Calculated properties

AuCuPdPt in P4mm was studied in r2SCAN, where its resistivity times mean free path along worst axis equals 13.0 ×10⁻¹⁶ Ω m². AlPd6Zn in Cmmm was studied in r2SCAN, where its shear modulus equals 47.3 GPa, its Young's modulus equals 130 GPa, its Poisson ratio equals 0.37, its density equals 10.4 g/cm³, its hydrostatic bulk modulus equals 169 GPa and its universal anisotropy index equals 1.2.